1. K2NaN9 [C2/m, No. 12]: r2SCAN+rVV10 (remark: doubtful: it includes the strain energy of another functional's geometry) alloy formation enthalpy from the C2/m parent compounds NaN3 and KN3 5.897 meV per atom